the aqueous cleavage of the Si-Ge bond of SiH(GeH3)(SiH3)-GeH3 (a cluster model of SiGe) by OH⁻, 3 further explicit waters, etchant at 1 mol/L, direct path with no adduct by PBE0-D3(BJ)/SMD//B3LYP-D4 (remark: this method missed its lab check) → Gibbs free energy of the reactant complex relative to the separated reactants at 25 °C 28.5 kJ mol⁻¹, free energy of activation for the first step (Si–O bond formation with Si–Ge bond scission and H transfer) measured from the separated reactants at 25 °C 71.7 kJ mol⁻¹, free energy at 25 °C of the bond-cleaved intermediate with a new group on the centre, relative to the isolated reactants 33.2 kJ mol⁻¹, ΔG‡(TS2, H transfer) measured from the separated reactants at 25 °C 37.0 kJ mol⁻¹, ΔG of the product complex vs. separated reactants (25 °C) -25.9 kJ mol⁻¹
HF-induced Si–H bond breaking in the silicon model cluster Si(SiH3)2(OH)–H in water, 3 further explicit waters, etchant at 1 mol/L, associative path by ωB97M-V/C-PCM//B3LYP-D4 (remark: this method missed its lab check) → Gibbs free energy of the reactant complex relative to the separated reactants at 25 °C 22.1 kJ mol⁻¹, ΔG(INT) vs. separated reactants (adduct, 25 °C) 69.3 kJ mol⁻¹, free energy of the second transition state (Si–H bond breaking and hydrogen transfer) with respect to the isolated reactants at 25 °C 70.5 kJ mol⁻¹, ΔG of the product complex vs. separated reactants (25 °C) -71.5 kJ mol⁻¹
H3PO4-induced scission of the Ge–O linkage of GeH3-OH in the aqueous phase, 3 further explicit waters, etchant at 1 mol/L, associative path by ωB97M-V/C-PCM//B3LYP-D4 (remark: this method missed its lab check) → Gibbs free energy of the reactant complex relative to the separated reactants at 25 °C 18.0 kJ mol⁻¹, Gibbs free energy of the first transition state (Ge-O bond formation and 2 H transfers) relative to the separated reactants at 25 °C 62.8 kJ mol⁻¹, ΔG(INT) vs. separated reactants (adduct, 25 °C) 56.3 kJ mol⁻¹, Gibbs free energy of TS2 (Ge–O bond cleavage with H transfer) relative to the separated reactants at 25 °C 59.8 kJ mol⁻¹
neutral Si–N hydrolysis of Si(OH)3-NH2 (Si3N4 cluster model) in water, no further explicit waters, etchant at 1 mol/L, associative path by DLPNO-CCSD(T)/CBS//B3LYP-D4 plus ωB97M-V/SMD solvation (remark: this method missed its lab check) → Gibbs free energy of the reactant complex relative to the separated reactants at 25 °C 7.9 kJ mol⁻¹, G(TS1) − G(separated reactants) for Si–O bond formation with H transfer at 25 °C 98.0 kJ mol⁻¹, ΔG(INT) vs. separated reactants (adduct, 25 °C) -11.0 kJ mol⁻¹, free energy of the second transition state (Si–N bond breaking) relative to the isolated reactants at 25 °C 0.7 kJ mol⁻¹, ΔG of the product complex vs. separated reactants (25 °C) -38.1 kJ mol⁻¹
bond-cleaving attack of HF on the Si–O bond of the Si cluster model SiH(SiH3)2-OH in water, 3 further explicit waters, etchant at 1 mol/L, associative path by ωB97M-V/SMD//B3LYP-D4 (remark: this method missed its lab check) → Gibbs free energy of the reactant complex relative to the separated reactants at 25 °C 22.3 kJ mol⁻¹, ΔG(INT) vs. separated reactants (adduct, 25 °C) 59.3 kJ mol⁻¹, ΔG of the product complex vs. separated reactants (25 °C) 5.9 kJ mol⁻¹
the aqueous cleavage of the Si-O bond of Si(OSiH3)2(NH2)-OSiH3 (a cluster model of silicon oxynitride) by F⁻, 3 further explicit waters, etchant at 1 mol/L, associative path by LC-ωPBE-D3(BJ)/SMD//B3LYP-D4 (remark: this method missed its lab check) → Gibbs free energy of the reactant complex relative to the separated reactants at 25 °C 44.3 kJ mol⁻¹, ΔG(INT) vs. separated reactants (adduct, 25 °C) 36.5 kJ mol⁻¹, free energy of the second transition state (Si–O bond breaking) relative to the isolated reactants at 25 °C 82.3 kJ mol⁻¹, ΔG of the product complex vs. separated reactants (25 °C) 16.0 kJ mol⁻¹
hydrolysis of the Si-O bond in SiF3-OB(OH)2 (a borosilicate glass cluster model) by water in aqueous solution, 3 further explicit waters, in pure water, associative path by r2SCAN-D4/SMD//B3LYP-D4 (remark: this method missed its lab check) → Gibbs free energy of the reactant complex relative to the separated reactants at 25 °C 7.0 kJ mol⁻¹, G(TS1) − G(separated reactants) for Si–O formation at 25 °C 26.9 kJ mol⁻¹, Gibbs free energy of the first intermediate (adduct) relative to the separated reactants at 25 °C 2.8 kJ mol⁻¹, ΔG(separated reactants → adduct Int2) at 25 °C -4.9 kJ mol⁻¹, Gibbs energy ΔG of transition state 3 (hydrogen transfer step) with respect to infinitely separated reactants at 25 °C 9.6 kJ mol⁻¹, relative free energy ΔG of the adduct INT3 at 25 °C with the separated reactants as reference 12.5 kJ mol⁻¹
hydrolysis of the Sn–O bond in the SnO2 cluster model Sn(OH)3-OSn(OH)3 by H2O in aqueous solution, 1 further explicit water, in pure water, hydrolysis by r2SCAN-D4/SMD//B3LYP-D4 (remark: this method missed its lab check; includes the metal's uptake of water; the metal may hold too few waters; forms with a further bridge, which can be much lower, were left out) → Gibbs free energy of the reactant complex relative to the separated reactants at 25 °C -45.2 kJ mol⁻¹, Gibbs energy of the activated complex for tin–oxygen bond rupture minus that of the isolated reactants at 25 °C -11.8 kJ mol⁻¹, ΔG of the product complex vs. separated reactants (25 °C) -13.2 kJ mol⁻¹